Computed values

Ca4P6N12Te (No. 217) / PBEsol / E_f -1.04 eV/atom
K2Pt7 (No. 166) / r²SCAN / E_f -0.16 eV/atom
C15 LaIr2 / r²SCAN / E_f -0.78 eV/atom
AuIn2 (Fm-3m) / r²SCAN+rVV10 / E_f -0.29 eV/atom; vs lab value: formation enthalpy = -18 kcal/mol (298.15 K)
CsZnSb (No. 194) / r²SCAN+rVV10 / E_f -0.50 eV/atom
KBaScGe2O7 (No. 2) / r²SCAN / E_f -2.58 eV/atom
U3Fe4Ge4 (No. 71) / r²SCAN / E_f -0.29 eV/atom
K2NaAlO3 (Cmme) / r²SCAN / E_f -2.22 eV/atom
Cs2LiLuCl6 (Fm-3m) / r²SCAN+rVV10 / E_f -2.52 eV/atom
Na8O3(O2) (No. 65) / r²SCAN / E_f -1.27 eV/atom
Sr3Ga2O5Se (P4/mmm) / r²SCAN / E_f -2.50 eV/atom
LiTcO2F4 (P-421m) / HSE06+D3 / E_f -2.05 eV/atom
Cu2ZnI4 (I-4) / r²SCAN / E_f -0.41 eV/atom
Ra(OH)2 (C2) / r²SCAN+rVV10 / E_f -1.87 eV/atom
Th2Pd2In (No. 127) / r²SCAN / E_f -0.84 eV/atom
PbTiO4 (P21/c) / r²SCAN / E_f -2.08 eV/atom